Computed values

In experiments on PbF2 (Fm-3m), the band gap is 5.0 eV (cubic). According to HSEsol, fluorite-type PbF2 has a calculated band gap Eg of 5.68 eV.